amorphous InGaZnO4 with 6.9 OH per nm², Si atom (in Cl4Si2; bonded to Cl and Si, and to 2 O of the surface) of the adsorbed product of the step O-H* + O-Si(SiCl3)Cl2* → (O)2Si(SiCl3)Cl* + HCl (earlier: Si2Cl6 binds at O-H and loses Cl as HCl; SiCl3 = trichlorosilyl), coverage 0.86 per nm² by r2SCAN+rVV10 (remark: one small patch, and a learned potential made the glass; the surface is metastable, as it has a lower form; the product may have lower forms) => bond length Si-Cl 2.12 Å, bond length Si-Si 2.33 Å, shortest bond length Si-O (to the surface) 1.60 Å, longest bond length Si-O (to the surface) 1.61 Å, height above the adsorbate-free surface's top heavy atom 0.1 Å